Computed values

formula  space group  case  theory  remark  result
tetragonal PtAg$_{8}$(001) surface  I4/mmm  4.0 Å film  HISS  doubtful  work function 4.53 eV
monoclinic CsTl$_{2}$NbTeSe$_{3}$  Cm  -  hybrid DFT (HSE06)  -  density ρ 5.617 g/cc; mean nearest-neighbour distance 2.760 Å; a 9.021 Å; unit-cell edge length b 10.85 Å; lattice constant c 7.432 Å; lattice angle β of the conventional cell 125.7 deg
zinc-blende BP  F-43m  Br substituting for P, 1 in 27  DFT (r2SCAN)  doubtful: the moment doesn't fit the electron count, so bands are partly filled on this k-mesh  total magnetization of the cell 0.666 Bohr magnetons; max. atomic spin moment m$_{s}$ 0.050 Bohr magnetons
orthorhombic Zr$_{4}$N$_{4}$BrClI$_{2}$  Fmm2  -  HSE06+D3  -  computed VBM–CBM gap 2.30 eV
hexagonal Ti$_{5}$Ge$_{3}$  P6$_{3}$/mcm  iron atom occupying a titanium lattice site ($\mathrm{Fe_{Ti}}$) (8-fold site), 1 in 20  SevenNet-0 (machine-learned potential)  -  substitution energy E$_{sub}$ 1.01 eV
monoclinic MgHg$_{4}$Te$_{5}$  Cm  gallium atom occupying a mercury lattice site ($\mathrm{Ga_{Hg}}$) (site 3 of 4), 1 in 12  DFT (r2SCAN)  -  computed energy separation between the highest filled and lowest empty states 0.000 eV
tetragonal FeIn$_{3}$  P4$_{2}$/mnm  -  rSCAN  -  median optical transition energy 2.299 eV
rhombohedral GaAlS$_{3}$  R3c  -  DFT (LDA)  -  formation energy from the elements -0.98 eV atom⁻¹
Rb2ZnAsH  P21/m  (010) surface, 8.4 Å film  DFT-PBEsol  -  ionization potential (IP) 2.49 eV
Pd4AgHg2  Immm  -  DFT (r2SCAN)  -  transverse elastic wave velocity in the polycrystal 1.710 km s⁻¹; θ$_{D}$^el 224.7 K
triclinic ScSeS(100) surface  P-1  11.2 Å film  hybrid DFT (HSE06)  doubtful: the k-mesh, or the interpolation on it, may be too coarse  computed min. direct gap 1.355 eV
trigonal AgCuAl$_{3}$  P-3m1  -  SevenNet-l3i5 (machine-learned potential)  -  lowest optical-branch frequency at the BZ center (negative for an imaginary mode) 56.93 1/cm
cubic LiLuPdGe  F-43m  -  DFT (r2SCAN)  -  computed largest spacing between adjacent energy levels near the Fermi level 0.490 eV; computed energy separation between the highest filled and lowest empty states 0.490 eV
monoclinic Sn$_{2}$GeSi(010) surface  P2$_{1}$/m  4.3 Å film, hydrogen-capped  WC  -  electron affinity χ 3.01 eV
trirutile-type nickel tantalate  -  tin atom occupying a nickel lattice site ($\mathrm{Sn_{Ni}}$), 1 in 4  BEEF-vdW  doubtful: it includes the strain energy of another functional's geometry  substitution energy E$_{sub}$ 0.13 eV
tetragonal Ca$_{2}$PdCu$_{4}$Ge$_{3}$  P-4m2  neutral native germanium interstitial ($\mathrm{Ge_{i}}$), 30-atom cell, from the pure elements  r2SCAN+SOC  doubtful: it includes the strain energy of another functional's geometry  defect formation energy 1.50 eV
orthorhombic Ca$_{2}$MgPd$_{2}$(100) surface  Immm  8.6 Å film  vdW-DF-cx  -  DOS near E$_{F}$ (about ±0.2 eV) 0.495 states/eV per atom
orthorhombic In$_{6}$P$_{4}$SbAs  C222  -  DFT (LDA)  -  bulk modulus 63 GPa
hexagonal NiSn(10-11) surface  P6/mmm  11.4 Å film  SG4  -  work function 4.42 eV
FeCo4Ga5  P4/mmm  (101) surface, 11.1 Å film  DFT-PBEsol  -  work function 4.23 eV
BaOsF6  R-3  (11-20) surface, 7.5 Å film  hybrid DFT (HSE06)  -  computed VBM–CBM gap 2.35 eV
monoclinic Nb$_{4}$Ru(100) surface  C2/m  12.9 Å film  DFT (r2SCAN)  -  mean nearest-neighbour distance 2.621 Å; separation of the film's two opposite outermost atomic planes 11.29 Å; shortest interatomic contact 2.466 Å
tetragonal LiUN$_{2}$(001) surface  I4$_{1}$/amd  8.3 Å film  DFT (r2SCAN)  -  net magnetic moment μ 0.25 μB per atom
Fe3B2  P4/mbm  -  PET-OMat-S (machine-learned potential)  -  atomic volume 8.7 Å3/atom